substrate-free HfO2 film 6 cation layers thick, cut parallel to the (-111) plane of the monoclinic P21/c crystal, 1 substitutional Be (surface-layer Hf site) and 1 V_O per 44 Å² supercell, clean slab | r2SCAN+rVV10 (remark: not checked against measurements) | mean change on doping in the bond vectors of cation layer 1 (counted from the face near the dopants) 0.64 Å | mean change on doping in the bond vectors of cation layer 2 (counted from the face near the dopants) 0.08 Å | mean change on doping in the bond vectors of cation layer 3 (counted from the face near the dopants) 0.03 Å | mean change on doping in the bond vectors of cation layer 4 (counted from the face near the dopants) 0.01 Å | mean change on doping in the bond vectors of cation layer 5 (counted from the face near the dopants) 0.01 Å | mean change on doping in the bond vectors of cation layer 6 (counted from the face near the dopants) 0.01 Å
α-cristobalite SiO2(101) with a single-silanol density of 4.9 nm⁻², band of the bend of SiH bonded to two N and O (the lower in wavenumber of 2 such; one mode per cell) at the reacting site after the step O-SiMe3* + SiH(NMe2)3 → O-SiH(NMe2)2* + SiMe3(NMe2) (earlier: SiMe3(NMe2) binds at O-H and loses NMe2 as HNMe2), supercell cross-section 1.6 nm² | r2SCAN+rVV10 (remark: not checked against measurements; the product may have lower forms) | infrared intensity (per cell, field normal to the surface) 25 km/mol